Computed values

At the r2SCAN+rVV10 level, SrYAgCl6 [P-31c, no. 163] shows a shortest Y–Cl bond length of 2.64 angstrom, a shortest Ag–Cl bond length of 2.74 angstrom and a shortest Sr–Cl bond length of 2.89 angstrom.
According to r2SCAN+rVV10, Cs2ThI5Cl [I4mm, no. 107] has a shortest Th–Cl bond length of 2.64 angstrom, a shortest Th–I bond length of 3.05 angstrom and a shortest Cs–I bond length of 4.12 angstrom.
According to r2SCAN, NiIn6 [P4/mmm, no. 123] has a shortest Ni–In bond length of 2.69 angstrom and a d_NN(In–In) of 3.07 angstrom.
According to r2SCAN, BaAg2Al3 [P6/mmm] has a shortest Ag–Al bond length of 2.78 angstrom and a shortest Ba–Ag bond length of 3.34 angstrom.
At the r2SCAN+rVV10 level, C15H20N2O [Cc, no. 9] shows a shortest H–O bond length of 1.03 angstrom, a shortest C–H bond length of 1.08 angstrom, a shortest C–O bond length of 1.32 angstrom, a shortest C–N bond length of 1.34 angstrom and a d_NN(C–C) of 1.38 angstrom.
According to r2SCAN, TmYb2(BO3)2 [C2/m, no. 12] has a shortest B–O bond length of 1.40 angstrom, a shortest Tm–O bond length of 2.16 angstrom and a shortest Yb–O bond length of 2.40 angstrom.
At the r2SCAN level, Rb3CaAs2O6 [P-3m1, no. 164] shows a shortest As–O bond length of 1.73 angstrom, a shortest Ca–O bond length of 2.35 angstrom and a shortest Rb–O bond length of 2.96 angstrom.
According to r2SCAN, Ca2UH8 [Immm, no. 71] has a d_NN(H–H) of 2.12 angstrom, a shortest U–H bond length of 2.21 angstrom and a shortest Ca–H bond length of 2.25 angstrom.